Computed values

(V_O + F) near the interface of β-Ga₂O₃(2̄01) with overlying amorphous SiO₂, β-Ga₂O₃, d = 1.0 Å from interface 1; r²SCAN (remark: one site in one model; shallow levels aren't counted); stable charge across the gap of β-Ga2O3: 1 e